crystal  case  functional  remark  energetically favoured charge state throughout the energy gap of In₂O₃ in the bixbyite structure [e]
Ge_In + H near the a-Al₂O₃/bixbyite-In₂O₃(001) interface  in the bixbyite In₂O₃ region, d = 3.7 Å from interface 1  HSE  one site in one model; shallow levels aren't counted  2